Calculated properties

At the transition-state theory on HSE06-D3(BJ)//r2SCAN+rVV10 level, the reaction Ru(chd)(CO)2* + H2 → Ru(chd)(CO)(H2)* + CO on amorphous HfO2 with 6.7 OH per nm² on which Ru(chd)(CO)3 has adsorbed as Ru(chd)(CO)2* with release of CO (1.19 nm² surface unit cell, gas-phase pressure of 10 Pa) (remark: not checked against measurements; one patch of a glass that a learned potential made; with estimated vibrations) shows a log10 of the rate constant from the adsorbed state in s⁻¹ at 250 °C of -2.7.

According to transition-state theory on rev-vdW-DF2//r2SCAN+rVV10, the reaction AlEt3 → AlEt2* + Et* (AlEt3 = triethylaluminium) at a full inhibitor layer of aniline (bound by aniline → C6H6N* + ½ H2; 5.4 per nm²), less one molecule per cell, on bare (111) face of copper (1.48 nm² surface unit cell, gas-phase pressure of 10 Pa) (remark: not checked against measurements; from a constrained structure, not a true saddle; with estimated vibrations) has a log10 of the rate constant from the adsorbed state in s⁻¹ at 250 °C of -20.5.

At the transition-state theory on HSE06-D3(BJ)//r2SCAN+rVV10 level, the reaction O-[C3H9Si]* + Mn(iPr-amd)2 → O-Mn(iPr-amd)* + [C3H9Si]iPr-amd (Mn(iPr-amd)2 = bis(N,N'-diisopropylacetamidinato)manganese) at a full inhibitor layer of (dimethylamino)trimethylsilane (bound by SiMe3(NMe2) + H* → SiC3H9* + C2H7N; 0.7 per nm²) on methylated amorphous SiO2 (a model of SiOCH), with 2.8 Si-CH3 and 1.4 OH per nm² (1.45 nm² cell, gas at 10 Pa) (remark: not checked against measurements; one patch of a glass that a learned potential made; the slab may have a lower form; with estimated vibrations) shows a log10 of the rate constant from the adsorbed state in s⁻¹ at 250 °C of -12.9.

At the transition-state theory on optB88-vdW//r2SCAN+rVV10 level, the reaction [C5H8O2]H* + RuO4 → [C5H8O2]ORuO2(OH)* at a full inhibitor layer of pivalic acid (bound by tBuCOOH → C5H9O2* + ½ H2; 3.9 per nm²) on clean TiN(100) surface (1.78 nm² surface unit cell, gas-phase pressure of 10 Pa) (remark: not checked against measurements; an unconfirmed saddle; each molecule is taken to wait as the bound ion; its electronic state is in doubt; the adsorbed precursor is ionized, so this holds only at about one per cell; the reference layer relaxed to a lower form; with estimated vibrations) shows a log10 of the rate constant from the adsorbed state in s⁻¹ at 250 °C of -3.7.

At the transition-state theory on optB88-vdW//r2SCAN+rVV10 level, the reaction HfCl4 → HfCl4* (between the inhibitors) at a full inhibitor layer of (dimethylamino)dimethyl(octyl)silane (bound by SiMe2(nOct)(NMe2) → SiC12H28N* + ½ H2; 1.9 per nm²) on bare (0001) face of ruthenium (1.57 nm² surface unit cell, gas-phase pressure of 10 Pa) (remark: not checked against measurements; from a constrained structure, not a true saddle; the inhibitors move aside, over an unknown barrier; the top may be a constrained point on the way into the layer; with estimated vibrations) shows a log10 of the rate constant from the adsorbed state in s⁻¹ at 250 °C of 12.4, a log kb (base 10, backward reaction, s⁻¹) at 250 °C of 2.2 and a lg of the reactive collision probability at the surface at 250 °C of 0.0.

According to transition-state theory on rev-vdW-DF2//r2SCAN+rVV10, the reaction Ta(NtBu)(NMe2)3 → Ta(NtBu)(NMe2)2* + NMe2* (Ta(NtBu)(NMe2)3 = (tert-butylimido)tris(dimethylamido)tantalum) at a full inhibitor layer of aniline (bound by aniline → C6H6N* + ½ H2; 2.7 per nm²), less one molecule per cell, on bare (110) face of tungsten (1.48 nm² surface unit cell, gas-phase pressure of 10 Pa) (remark: not checked against measurements; its electronic state is in doubt; with estimated vibrations) has a log10 of the rate constant from the adsorbed state in s⁻¹ at 250 °C of -0.2.

According to transition-state theory on optB88-vdW//r2SCAN+rVV10, the reaction Si-H* + HfCl4 → Si-HfCl3* + HCl on NH2- and H-passivated Si(100)-(2×1) with one of each on every dimer and the NH2 groups lined up on a single side of the row (1.18 nm² surface unit cell, gas-phase pressure of 10 Pa) (remark: r2SCAN+rVV10 missed its lab check on sticking probabilities; with estimated vibrations) has a log10 of the rate constant from the adsorbed state in s⁻¹ at 250 °C of -5.5.